We ran HSE06 hybrid DFT on the Sr-In-Pb compound Sr2In6Pb [P-3m1, No. 164] and found that its N(E) within ~0.2 eV of EF is 0.403 states/eV per atom.
We ran GGA-PBEsol on MoCl3 (molybdenum chloride) [Pm-3m, No. 221] (at 1.5 GPa) and found that its N(E) within ~0.2 eV of EF is 1.109 states/eV per atom and its Fermi-surface average of vF is 4.120 10⁵ m/s.
We ran DFT-LDA on A15 Cr3Ge and found that its N(E) within ~0.2 eV of EF is 0.754 states/eV per atom.
When the Cr-Co compound Cr8Co [I4/mmm, No. 139] (-1.2% uniaxial strain along [100]) is calculated with GGA-PBEsol, the N(E) within ~0.2 eV of EF is 0.996 states/eV per atom, the spin polarization near the Fermi level is 13.39 %, the largest local spin magnetic moment μ_spin is 1.279 μB, the energy difference ΔE with respect to the unstrained lattice is 1.830 meV atom⁻¹ and the σ (uniaxial, tension positive) is -4.338 GPa.